With LDA, we obtain for CdZn4SSe4 in I-4m2 an electron effective mass of 0.09 electron masses.
Calculations on NaRb2TlF6 in R-3 with r2SCAN+rVV10 yield an electron effective mass of 0.73 electron masses.
Calculations on CdAg2ZrS4 in I-4 with r2SCAN+rVV10 yield an electron effective mass of 0.65 electron masses.
Calculations on KLaO2 in P63/mmc with LDA yield an electron effective mass of 0.94 electron masses.
With TASK, we obtain for Mg2Hg3S4Se in R3m an electron effective mass of 0.15 electron masses.
With r²SCAN, we obtain for KLiWO4 in I-4 (remark: doubtful: two programs disagree under PBEsol) an electron effective mass of 2.23 electron masses.
With PBEsol, we obtain for Zr2Ni2AlSb in I-42d (remark: doubtful) an electron effective mass of 0.58 electron masses.
Calculations on CdHg2ZnS4 in R3m with r²SCAN yield an electron effective mass of 0.08 electron masses.